When an O vacancy in amorphous Ga-Zn oxide (Ga:Zn = 1:2) is calculated with HISS (remark: a learned potential made the glass; not checked against measurements), the sample-to-sample standard deviation of the +2/0 charge-state transition level, between the ground-state sites of each charge is 0.24 eV.